Calculated properties

KAs2 (space group C2/m), Cs_K center, 1-in-12 replacement; optB88-vdW (remark: doubtful: it includes the strain energy of another functional's geometry); substitution energy: 0.02 eV
ordered PbS0.6Se0.4 (space group C2/m), N_S center (site 1 of 2), 1-in-9 replacement; r2SCAN meta-GGA (remark: doubtful: it includes the strain energy of another functional's geometry); substitution energy: 3.88 eV
In3Bi3S8 (space group R-3m), Cd_In center (6-fold site), 1-in-6 replacement; r2SCAN meta-GGA; substitution energy: -0.50 eV
orthorhombic platinum monosilicide (space group Pnma), Be_Pt center, 1-in-16 replacement; rMS-RPBEl (remark: doubtful); substitution energy: 2.07 eV
η-Ti4Ni2O, F_O center, 1-in-4 replacement; DFT (PBEsol); substitution energy: 2.47 eV
Pb3S2Te (space group P-1), I_Te center, 1-in-4 replacement; SCAN+rVV10 (remark: doubtful: it includes the strain energy of another functional's geometry); substitution energy: -0.07 eV
W2Ir9Pd (space group P4/mmm), Ni_Pd center, 1-in-4 replacement; PET-OMat-S (machine-learned potential); substitution energy: -0.10 eV
BaPtSn3 (space group I4mm), Sb substituting for Sn (8-fold site), 1 in 15; r2SCAN+SOC (remark: doubtful: it includes the strain energy of another functional's geometry); substitution energy: -0.01 eV